Experiment gives LaAlO3 (R-3c) a band gap of 5.6 eV (perovskite). DFT-HSE06 predicts that rhombohedral lanthanum aluminium oxide (space group No. 167) has a calculated bandgap energy of 5.3 eV.